DFT results

## hausmannite (Mn3O4)
r2SCAN+D3 results
remark: D3 may have made this false
cell parameter a: 5.733 angstrom
unit-cell parameter c: 9.385 angstrom
measured: a = 5.762, c = 9.439 Å (tetragonal)